DFT results

| Compound | Space group | Case | Method | Result |
|---|---|---|---|---|
| silicon(IV) selenide | P2$_{1}$/c, No. 14 | Cl$_{Se}$ (site 3 of 4), substitution level 1/32 | r2SCAN+D3(BJ) | substitution energy E$_{sub}$ 0.51 eV |
| pyrite-type ruthenia | - | Cr$_{Ru}$, substitution level 1/8 | WC | density of states within about 0.4 eV of the Fermi energy 0.566 states/eV per atom; spin polarization near E$_{F}$ -3.46 %; net spin magnetisation per cell 1.949 Bohr magnetons; maximum local spin moment 2.293 Bohr magnetons |
| La$_{3}$YTe$_{4}$O$_{4}$ | C2, No. 5 | - | SevenNet-0 (machine-learned potential) | formation energy per atom -2.45 eV/atom |
| fluorite-type PtSn$_{2}$ | Fm$\bar{3}$m, No. 225 | Au$_{Pt}$, substitution level 1/8 | BEEF-vdW | density of states within about 0.4 eV of the Fermi energy 0.428 states/eV per atom |